With r²SCAN, we obtain for hexagonal iridium indium boride (Ir$_{6}$In$_{5}$B$_{2}$) (P$\bar{6}$2m) a mean Bader charge on iridium atoms of -0.74 e, a mean Bader charge on indium atoms of 0.80 e and a mean Bader charge on boron atoms of 0.23 e.

With r²SCAN, we obtain for monoclinic Na$_{6}$HF$_{5}$ (C2/m) a dE_g/dP of 116 meV/GPa, a calculated derivative of the band gap with respect to ln V of -5.53 eV, a calculated change in the smallest direct energy gap per unit volumetric strain of -5.56 eV and a bulk modulus −V(∂P/∂V) of 47.8 GPa.

With r²SCAN, we obtain for monoclinic NaMg$_{3}$(HAsO$_{4}$)$_{2}$(AsO$_{4}$) (C2/c) a closest H–O contact distance of 1.07 Å, a closest As–O contact distance of 1.67 Å, a closest Mg–O contact distance of 2.04 Å and a closest Na–O contact distance of 2.32 Å.

Calculations on orthorhombic cadmium zinc sulfide (Cd$_{2}$ZnS$_{3}$) (Imm2) with r2SCAN shifted to the HSE06 gap yield a n(0) of 2.30, an electronic contribution to the dielectric constant of 5.27, an index of refraction at 589 nm of 2.45, an optical anisotropy Δn in the long-wavelength limit of 0.015, a birefringence at a wavelength of 589 nm of 0.014 and an absorption threshold for vertical transitions at α = 1 μm⁻¹ of 2.42 eV.

With r²SCAN, we obtain for tetragonal Nb-W-Mo compound NbWMo (I4mm) a principal component of the electric field gradient at the molybdenum site of 0.29 ×10²¹ V/m², a quadrupole asymmetry parameter for molybdenum of 0.00, a Mo quadrupolar coupling constant C$_{Q}$ (absolute value) of 0.156 MHz and a highest zero-field quadrupole resonance frequency of the Mo nuclei of 0.047 MHz.

With r²SCAN, we obtain for orthorhombic zirconium cobalt boride (ZrCoB$_{4}$) (Pbam) a mean Bader charge on zirconium atoms of 1.87 e, a mean Bader charge on cobalt atoms of 0.26 e and a mean Bader charge on boron atoms of -0.53 e.

With r2SCAN+rVV10, we obtain for monoclinic Cs$_{6}$H$_{3}$ClF$_{2}$ (C2/m) a closest Cs–F contact distance of 2.99 Å, a closest Cs–H contact distance of 2.99 Å and a closest Cs–Cl contact distance of 3.31 Å.

With r2SCAN+rVV10, we obtain for triclinic RbAsTe$_{2}$ (P1) a Te 5s orbital occupancy per atom of 1.9, a Te 5s-band center vs. VBM (occupied states) of -10.62 eV, a Te 5p orbital occupancy per atom of 4.4 and a Te 5p-band center vs. VBM (occupied states) of -2.09 eV.